Simulation summary

With HSE06, we obtain for a near-interface V_O at the 4H-SiC(112̄0)/SiO₂ interface (distance to interface 1 = 4.9 Å, in a-SiO₂, Si coordination number 2) (remark: one site in one model) a net spin moment (charge state +2) of 0.00 μB and a shortest distance across the vacancy, Si-Si (charge state +2) of 5.77 Å.

Calculations on a Ga vacancy near the interface of Al2O3 on GaN(0001) (d = 1.6 Å from interface 2 into GaN, (0001̄) N-face of GaN abutting Al₂O₃, NN: 4 N) with HSE06 (remark: one site in one model; the defect moves or rebonds away from this site) yield a net spin moment (charge state +3) of 0.00 μB and a shortest distance across the vacancy, N-N (charge state +3) of 1.27 Å.

Calculations on an O vacancy with extra NH, near the a-Al₂O₃/a-InGaZnO₄ interface (d_int = 2.0 Å (in a-Al₂O₃, from interface #1)) with HSE06 (remark: one site in one model) yield a net spin moment (charge state +1) of 1 μB and a largest Hirshfeld spin of one atom, on N (charge state +1) of 0.78 μB.

With HSE06, we obtain for a Si dangling bond (backed by three Si) near the interface of La-doped HfO2/SiO2 on Si(001) (0.7 Å into the Si from interface 4, the lower (001) face of Si against SiO2) (remark: one site in one model) a net spin moment (charge state +1) of 0.00 μB, a length of the Si atom's shortest bond, to Si (charge state +1) of 2.311 Å and an intrinsic atomic orbital (IAO) charge of the Si atom (charge state +1) of 0.22 e.